First-principles data

With DFT-r2SCAN, we obtain for monoclinic In7Ag4Sr3 (C2/m) a shortest Ag–In bond length of 2.83 angstrom and a shortest Sr–Ag bond length of 3.37 angstrom.